{"formula": "low-density non-crystalline InGaZnO4 (mass density 5.24 g/cm³)", "case": "O atom (bonded to 3 In and 1 Zn; 3.48 Å from the defect) at interstitial H (charge -1; as a hydroxyl; nearest metals Zn at 2.4 Å, Ga at 2.6 Å, In at 2.6 Å, In at 2.7 Å and Ga at 2.9 Å)", "xc": "LAK on r2SCAN geometries", "remark": "such values missed their lab check; a learned potential made the glass; metals trap two of the electrons, and in HSE06 such forms are almost never as stable as charge +1", "quadrupole coupling C_Q of ¹⁷O [MHz]": 3.47}
{"formula": "alpha-quartz SiO2", "sg": "P3_221, trigonal", "case": "C on the O site (C_{O}), charge +1, spin 1/2, about C1 symmetry, nucleus: Si with 3 O at 1.58 to 1.86 Å and 1 C at 1.84 Å, part of the defect, 1.84 Å from the atom with the most spin", "xc": "HSE06", "remark": "this charge is never the stable one; the isotropic part lacks core polarization", "principal ²⁹Si hyperfine value (smallest in size) [MHz]": 50.7, "principal ²⁹Si hyperfine value (middle in size) [MHz]": 57.3, "principal ²⁹Si hyperfine value (largest in size) [MHz]": 62.1}